Computed values

According to LDA, 2H-niobium(IV) selenide ((0001) biaxial strain, ε∥ = +4.5%, ε⊥ = 0) has a mean density of states in a window of roughly ±0.2 eV centred on EF of 1.102 states/eV per atom, a ΔE vs. the undeformed cell of 51.06 meV atom⁻¹ and a half-trace of the in-plane stress tensor (compression negative) of 7.750 GPa. In experiments on CsBr (CsCl structure, Pm-3m), the Debye temperature is 149 K (298 K, from elastic constants). At the PET-OMAD-S (machine-learned potential) level, CsBr (caesium bromide) [P63/mmc, #194] (P63/mmc symmetry prior to optimization) shows a Debye temperature derived from elastic moduli of 101.4 K. At the HSE06+D3(BJ) level, SnZnSe2 (tin zinc selenide) [R3m, #160] (at a pressure of 2 GPa) shows a calculated band gap Eg of 0.59 eV. At the GGA-PBEsol level, intermetallic MoRh2Al [P4/mmm, #123] shows a lowest optical phonon frequency at Γ (imaginary shown as negative) of 144.5 cm^-1, an ab-plane electron-phonon resistivity at 300 K of 9.968 uOhm cm, a c-axis ρe-ph at 300 K of 7.222 uOhm cm, an EPC constant λ of 0.229 and a conduction-electron mean free path at 300 K of 20.42 nm. At the r2SCAN+rVV10 level, intermetallic NiRh3Al8 [Pm-3m, #221] shows a ΔEf of -0.62 eV per atom. At the LDA level, NaKPdC2 (sodium potassium palladium carbide) [P3m1, #156] shows a K0 of 47 GPa. According to MACE-MPA-0+D3(BJ) (machine-learned potential), NaAlHf2O6 (sodium aluminum hafnium oxide) [R3, #146] has an elastic tensor component C44 of 84.98 GPa, a maximum zone-centre vibrational frequency of the computational cell of 790.3 cm^-1, a polycrystalline Poisson's ratio ν (Hill average) of 0.265, a polycrystalline longitudinal sound velocity of 6.113 km/s, a transverse sound velocity vt of the polycrystalline aggregate of 3.457 km/s and a Debye temperature derived from elastic moduli of 507.4 K. At the HSE06 level, intermetallic MnRh2Al3 [P4/mmm, #123] ((001) in-plane biaxial strain of -0.75%) shows a calculated band gap Eg of 0.00 eV. At the r²SCAN level, Mg4CdS2Se3 [R3m, #160] shows a lowest optical phonon frequency at Γ (imaginary shown as negative) of 33.76 cm^-1, a ⟨ε∞⟩ of 4.370, a directionally averaged long-wavelength refractive index of 2.091 and a refractive index difference ne − no of -0.008. At the r²SCAN level, Mg5S3SeTe [Imm2, #44] (at a pressure of 2 GPa) shows a cell parameter a of 4.134 Å, a lattice constant b of 4.134 Å, a unit-cell parameter c of 28.61 Å, a ρ of 2.881 g/cc, a mean NN distance of 2.483 Å and a minimum distance from Te to its nearest neighbors of 2.706 Å. At the r²SCAN level, MgAgGaSe3 [Cm] shows a calculated band gap Eg of 0.74 eV. According to r²SCAN, ordered Ge0.5Si0.5O2 [Cmmm, #65] ((001) in-plane biaxial strain of -1%) has a ΔE vs. the undeformed cell of 3.002 meV atom⁻¹ and a half-trace of the in-plane stress tensor (compression negative) of -5.149 GPa. According to SevenNet-l3i5 (machine-learned potential), Pt2Pb3Se2Te3 [R3m] (remark: without LO-TO splitting) has a highest optical phonon frequency at Γ of 147 cm^-1. According to HSEsol, intermetallic CuRuCo4Ni4 [P2/m, #10] has a mean density of states in a window of roughly ±0.4 eV centred on EF of 0.374 states/eV per atom, a spin polarization around the Fermi energy of -43.01 %, a maximum local spin moment of 2.159 μB and an energy of mixing ΔE_mix (reference states: RuCo2Ni2 and CuCo2Ni2, both in space group R-3m) of -27.63 meV atom⁻¹. According to GGA-PBEsol, MgCdZnTe3 (magnesium cadmium zinc telluride) [P63mc, #186] has a ΔEf of -0.51 eV per atom. At the HISS level, Zn3MgSe3Te [Pmm2, #25] (remark: without LO-TO splitting) shows a highest optical phonon frequency at Γ of 324 cm^-1.